Simulation summary

According to r2SCAN+rVV10, rhombohedral CuSb3Sn2 (R3m, #160) has an average volume per atom of 26 Å³/atom.
According to r2SCAN, trigonal CNTi6 (P-31c, #163) has an average volume per atom of 14 Å³/atom.
At the r2SCAN+rVV10 level, Zn3Zr2O7 (Cmc21) shows an average volume per atom of 11 Å³/atom.
At the r2SCAN level, trigonal Hf6NO2 (P-31m, #162) shows an average volume per atom of 15 Å³/atom.
At the r2SCAN+rVV10 level, tetragonal CaGe4O12Y2 (P4/nbm, #125) shows an average volume per atom of 13 Å³/atom.
At the r2SCAN level, hexagonal CaIn4Na (P-6m2, #187) shows an average volume per atom of 27 Å³/atom.
At the r2SCAN level, hexagonal CIn3Zr5 (P63/mcm, #193) shows an average volume per atom of 20 Å³/atom.
According to r2SCAN+rVV10, MgHgZn2Se4 (I-42m) has an average volume per atom of 25 Å³/atom.